Simulation summary

| formula | space group | theory | calculated minimum direct band gap [eV] |
|---|---|---|---|
| LaYCu$_{2}$O$_{4}$ | #164 | GAM | 2.636 |